Computed values

PBEsol gives SiZr2GeO8 (P-4m2, no. 115) a CBM effective mass of 0.30 mₑ.

PBEsol predicts that TaNbN2 (Imm2, no. 44) has a CBM effective mass of 0.45 mₑ.

PBEsol predicts that Ge3Si3N8 (C2) has a CBM effective mass of 0.35 mₑ.

PBEsol gives PbSbS2Br (C2/m, no. 12) (uniaxial strain ε = +2% along [100]) a CBM effective mass of 0.31 mₑ.

PBEsol predicts that Cs2PdI6 (I4/mmm, no. 139) (under biaxial strain of +0.5% in the (001) plane) (remark: doubtful: the gap is so narrow that the bands may be inverted) has a CBM effective mass of 0.14 mₑ.

r2SCAN gives TiPtS4 (C2/m, no. 12) a CBM effective mass of 0.45 mₑ.

PBEsol predicts that Ga4Al2P5Sb (Cm, no. 8) (under biaxial strain of -1.6% in the (010) plane) has a CBM effective mass of 0.39 mₑ.

r2SCAN gives a 2D sheet of InS a CBM effective mass of 0.25 mₑ.